Simulation summary

Ag5 Au1 F6 [C2/m] by r2SCAN shifted to the HSE06 gap -> refractive index at 589 nm (at 33° from a) 2.18, refractive index at 589 nm (at 27° from c) 2.30, refractive index at 589 nm (along b) 2.37
H1 P1 Rb1 Se3 [C2/m] by r2SCAN+rVV10 shifted to the HSE06 gap -> refractive index at 589 nm (along b) 2.45, refractive index at 589 nm (at 36° from c) 2.50, refractive index at 589 nm (at 49° from a) 2.58
K2Ag2TiS4 [C222] by r2SCAN+rVV10 shifted to the HSE06 gap -> refractive index at 589 nm (along a) 2.42, refractive index at 589 nm (along b) 2.38, refractive index at 589 nm (along c) 2.41
Br6 Cd1 La1 Na1 [P-31c] by r2SCAN+rVV10 shifted to the HSE06 gap -> refractive index at 589 nm (across c) 1.93, refractive index at 589 nm (along c) 1.90